ZrAuGa<sub>2</sub> in P4/mmm | DFT (LDA) (remark: doubtful) | average v<sub>F</sub> 6.500 10⁵ m/s
Pd<sub>2</sub>GeSi in P4mm | rSCAN (remark: doubtful) | average v<sub>F</sub> 7.497 10⁵ m/s
InBSb2 in Pmm2 | hybrid DFT (HSE06) (remark: doubtful) | average v<sub>F</sub> 11.30 10⁵ m/s
AgZn<sub>3</sub> in I4/mmm, in the PdZn<sub>3</sub> lattice | DFT (r2SCAN) (remark: doubtful) | average v<sub>F</sub> 12.18 10⁵ m/s
PdAu<sub>3</sub> in I4/mmm | OFR2 (remark: doubtful) | average v<sub>F</sub> 9.765 10⁵ m/s
Ga<sub>2</sub>Al in P4/mmm | WC | average v<sub>F</sub> 10.55 10⁵ m/s
Cd<sub>2</sub>ScGe in P4/mmm | rVV10 (remark: doubtful) | average v<sub>F</sub> 6.871 10⁵ m/s
L12 Pt<sub>3</sub>Ti in Pm-3m | BEEF-vdW | average v<sub>F</sub> 2.203 10⁵ m/s
Sr2GaAl in R3m | HISS (remark: doubtful) | average v<sub>F</sub> 3.234 10⁵ m/s
InZn in Fd-3m | TM (remark: doubtful) | average v<sub>F</sub> 13.39 10⁵ m/s
W<sub>2</sub>RuNi in Pmm2, uniaxial strain ∥ [001]: -1% | r2SCAN-L | average v<sub>F</sub> 3.466 10⁵ m/s | strain energy 1.516 meV atom⁻¹ | uniaxial stress σ (positive in tension) -3.168 GPa
Sc<sub>2</sub>AuIn in P4/mmm | DFT (LDA) (remark: doubtful) | average v<sub>F</sub> 3.204 10⁵ m/s
NiAs-type ScTe in P63/mmc, +3% uniaxial strain along [11-20] | hybrid DFT (HSE06) (remark: doubtful) | average v<sub>F</sub> 4.472 10⁵ m/s
AgRuGa in Pmmm | DFT-PBEsol (remark: doubtful) | average v<sub>F</sub> 5.145 10⁵ m/s
MgPt in P4/mmm | HSEsol (remark: doubtful) | average v<sub>F</sub> 12.69 10⁵ m/s
ZnPt in Pm-3m | DFT (LDA) (remark: doubtful) | average v<sub>F</sub> 5.572 10⁵ m/s
WMoCo2 in Cmmm | LAK (remark: doubtful) | average v<sub>F</sub> 5.031 10⁵ m/s
Ba<sub>2</sub>SrMg in P4/mmm, in the Ba<sub>2</sub>SrZn lattice | WC (remark: doubtful) | average v<sub>F</sub> 2.307 10⁵ m/s
Ti<sub>3</sub>In in Pm-3m | DFT (LDA) (remark: doubtful) | average v<sub>F</sub> 1.946 10⁵ m/s
ZrAu<sub>2</sub>Ga in Fm-3m | WC (remark: doubtful) | average v<sub>F</sub> 7.277 10⁵ m/s
LaIn<sub>2</sub>Al in P4/mmm | DFT (r2SCAN) (remark: doubtful) | average v<sub>F</sub> 6.379 10⁵ m/s
WPd2In in P4/mmm | HSE12s+SOC (remark: doubtful) | average v<sub>F</sub> 5.124 10⁵ m/s
CuZn<sub>2</sub>Ga in P4/mmm | r2SCAN+SOC (remark: doubtful) | average v<sub>F</sub> 9.661 10⁵ m/s
HfSi in Cmcm | hybrid DFT (HSE06) (remark: doubtful) | average v<sub>F</sub> 6.311 10⁵ m/s
Ti2MoNi in P4/mmm | HSE03+SOC (remark: doubtful) | average v<sub>F</sub> 3.606 10⁵ m/s
AuSn in I4/mmm | HSEsol (remark: doubtful) | average v<sub>F</sub> 12.14 10⁵ m/s
InZn2 in I4/mmm | DFT-PBEsol (remark: doubtful) | average v<sub>F</sub> 14.75 10⁵ m/s
YRhC2 in Amm2, -1% uniaxial strain along [010] | OFR2 (remark: doubtful) | average v<sub>F</sub> 3.429 10⁵ m/s
Mg<sub>2</sub>ScCu in P4mm | DFT (r2SCAN) (remark: doubtful) | average v<sub>F</sub> 6.188 10⁵ m/s
CaLaYAg in P4mm | DFT-PBEsol (remark: doubtful) | average v<sub>F</sub> 2.516 10⁵ m/s
AgCu in P4/nmm, in the RhCu lattice | hybrid DFT (HSE06) (remark: doubtful) | average v<sub>F</sub> 14.67 10⁵ m/s
NbPdGe in P-6m2 | DFT (r2SCAN) (remark: doubtful) | average v<sub>F</sub> 3.264 10⁵ m/s